Simulation summary

PBEsol predicts that the (10-10) surface plane of Ag1 Ga1 Sc1 (P-62m, No. 189) (19.2 Å film) has a WF of 3.92 eV.
MACE-MPA-0 (machine-learned potential) predicts that a neutral Sb vacancy (site 2 of 3) in Ga2PSb (P1) (24-atom cell, from the pure elements) has a formation enthalpy of 2.00 eV.
PBEsol gives a (010) thin film of dichromium boride (Cr2B) (about 7 Å thick) a calculated energy gap of 0.00 eV.
PET-OMat-S (machine-learned potential) gives YRhZn2Cd2 (Imm2) a formation energy from the elements of -0.28 eV per atom.
PBEsol gives V4SeS3 (Pm) a reflectivity R(λ = 589 nm) of 54.57 %, a refractive index at 589 nm of 3.255, a refractive index at 193 nm of 2.311 and an optical constant k at λ = 193 nm of 2.245.
MACE-MPA-0 (machine-learned potential) predicts that a neutral Zn vacancy (site 2 of 2) in Cd3 Mg3 S8 Zn2 (P-4, No. 81) (32-atom cell, from the pure elements) has a formation enthalpy of 3.45 eV.
PET-OMAD-S (machine-learned potential) gives B6 Nb1 W2 (R-3m, No. 166) an atomic volume of 8.8 Å³/atom.
PBEsol predicts that Al12 Ta1 W3 (Immm, No. 71) has an atomic volume of 15.1 Å³/atom.
PBEsol predicts that Ba1 Ca2 Fe2 O9 Ru1 (P3m1, No. 156) has a formation energy from the elements of -1.96 eV per atom.
r2SCAN predicts that the (100) surface of CaMgSb2 (Pmmn) (4.4 Å film) has a surface energy per unit area of 0.50 J/m².
PET-OMAD-S (machine-learned potential) predicts that pentacopper silicide (Cu5Si) (P-62m, No. 189) (remark: without LO-TO splitting) has a highest-frequency Γ mode without LO–TO splitting of 289 cm-1.
PBEsol+DMFT gives C3 Cr1 Mo1 W1 (P-6, No. 174) a largest long-lived d-shell local moment in the paramagnetic state of 0.090 μ_B and a largest instantaneous d-electron local moment of 1.848 μ_B.